At the HSE12 level, SnMgB4 (P6/mmm) shows a theoretical bandgap of 0.00 eV.

At the LDA (VWN) level, SrCa2As2 (P-3m1) shows a theoretical bandgap of 1.48 eV.